With DFT (PBEsol), we obtain for γ-TiAl (P4/mmm) (at 6 GPa) an elastic Debye temperature of 577.9 K.
With DFT (PBEsol), we obtain for MgGeN2 (R3m) (-0.75% biaxial strain in the (0001) plane) an elastic constant C33 of 311.4 GPa, an elastic constant C44 of 50.26 GPa, an energy relative to the unstrained cell of 1.554 meV/atom, a mean in-plane stress, positive in tension of -2.562 GPa, a Poisson's ratio (Hill average) of 0.291 and a longitudinal speed of sound in a polycrystal of 7.392 km/s.
Calculations on hcp Ag (P6₃/mmc) ([1-100] axis strained by +3%, remaining dimensions unchanged) with revPBE yield a lowest optical phonon at the zone centre (negative if imaginary) of 66.82 cm⁻¹.
With DFT (PBEsol), we obtain for antifluorite Rb2S (Fm-3m) a bulk modulus of 18 GPa.